{"formula": "In4N3P", "sg": "Cm, #8", "case": "+2.4% biaxial strain in the (001) plane, other dimensions held", "xc": "r2SCAN", "calculated band gap [eV]": 0.00}
{"formula": "RuInO4", "sg": "P21/c, #14", "case": "-1.5% biaxial strain in the (001) plane", "xc": "PBEsol", "calculated band gap [eV]": 0.00}
{"formula": "4H-SiC", "experimental value": "band gap = 3.26 eV (4H, below 5 K)", "xc": "LDA", "calculated band gap [eV]": 2.18}
{"formula": "Ba2IrCuCd4", "sg": "Amm2", "xc": "r2SCAN", "calculated band gap [eV]": 0.00}
{"formula": "Cd3Zn2Se3Te2", "sg": "R3m, #160", "case": "at 4 GPa", "xc": "HSE06", "calculated band gap [eV]": 0.00}
{"formula": "Zr4Pd5In", "sg": "P4/mmm", "case": "+2% uniaxial strain along [110]", "xc": "HSE06", "calculated band gap [eV]": 0.00}
{"formula": "LaRu2FeO6", "sg": "R3", "case": "+2.4% biaxial strain in the (0001) plane", "xc": "HSE06", "calculated band gap [eV]": 0.00}
{"formula": "Fe5Co2Pt", "sg": "R3m, #160", "case": "+1.5% biaxial strain in the (0001) plane", "xc": "HSE06", "calculated band gap [eV]": 0.00}
{"formula": "ZnSnS2", "sg": "Pmmm, #47", "xc": "r2SCAN", "calculated band gap [eV]": 0.00}
{"formula": "C4H20B4Cl2N2O6", "sg": "P-1", "case": "at 3 GPa", "xc": "HSE06+D3", "calculated band gap [eV]": 5.25}
{"formula": "Sc2Y2GaAs5", "sg": "R-3m, #166", "xc": "HSE06", "calculated band gap [eV]": 0.00}
{"formula": "Na4Y2ScInS8", "sg": "C2/m, #12", "case": "+3% biaxial strain in the (100) plane, other dimensions held", "xc": "Hartree-Fock", "calculated band gap [eV]": 8.51}
{"formula": "HgHF", "sg": "P4/nmm, #129", "xc": "HSE06", "calculated band gap [eV]": 0.00}
{"formula": "In2Tl2Al3P7", "sg": "R3m, #160", "xc": "HSE06", "calculated band gap [eV]": 0.92}
{"formula": "CaPtSn", "sg": "P213", "case": "on the lattice of SrPtSn", "xc": "PBEsol", "calculated band gap [eV]": 0.00}
{"formula": "CsGeO6Cl", "sg": "P312, #149", "case": "-1.6% uniaxial strain along [11-20]", "xc": "HSE06", "calculated band gap [eV]": 4.26}